Computed values

intermetallic ScVMnCo (P4mm); DFT-PBEsol (remark: doubtful); density of states within about 0.2 eV of the Fermi level 0.436 states/eV per atom; mean Fermi velocity 2.345 10⁵ m/s